First-principles data

Formula	Method	Remark	Thermodynamic threshold energy at 0 K [eV]
gas-phase ion-pair formation e⁻ + ScCl2(OtBu) → ScCl2⁻ + OtBu⁺ (rearranged) + e⁻	CCSD(T)//ωB97X-D3(BJ)	not checked against measurements; spin-contaminated	9.86
Cl-atom loss on electron ionization of gaseous SnCl₄(PH₃) (products: SnCl₃(PH₃)⁺ + Cl + 2 e⁻)	CCSD(T)//ωB97X-D3(BJ)	not checked against measurements	10.36
gas-phase dissociative ionization e⁻ + YH(tBu)2 → Y(tBu)2⁺ (rearranged) + H + 2 e⁻	B2GP-PLYP-D3(BJ)//ωB97X-D3(BJ)	not checked against measurements	7.85
gas-phase dissociative ionization e⁻ + NbCl4(OtBu) → NbCl3(OtBu)⁺ + Cl + 2 e⁻	B2GP-PLYP-D3(BJ)//ωB97X-D3(BJ)	not checked against measurements	9.89